Simulation summary

crystal	space group	method	remark	energy of formation [eV per atom]
SrCaMg₂Ag₄	No. 25	HSE06	doubtful: it includes the strain energy of another functional's geometry	-0.22